DFT results

Σ5 (310)[001] symmetric tilt grain boundary in bcc Mo, pulled along its normal at 0 K with the lateral lattice held, 26-site bicrystal 3.2 Å across at its narrowest with boundaries 13 Å apart by GGA-PBEsol (remark: not checked against measurements) → change in the ideal tensile strength from the perfect crystal's (that being pulled the same way in its smallest cell) -17.3 %
Σ3 (111)[1-10] symmetric tilt grain boundary in fcc Ir, pulled along its normal at 0 K with the lateral lattice held, 12-site bicrystal 2.7 Å across at its narrowest with boundaries 13 Å apart by GGA-PBEsol (remark: not checked against measurements) → change in the ideal tensile strength from the perfect crystal's (that being pulled the same way in its smallest cell) -10.4 %